When the neutral Vac_Se defect (site 3 of 7) in In2Ga6Se7S (space group P3m1, trigonal) (48-atom host supercell, chemical potentials taken from the elemental phases) is calculated with LDA (remark: doubtful: it includes the strain energy of another functional's geometry), the ΔE_f is 3.04 eV.
When Cd3ZnHg2O6 (space group C2/m, monoclinic) is calculated with PBEsol, the V/N is 14.2 Å3/atom.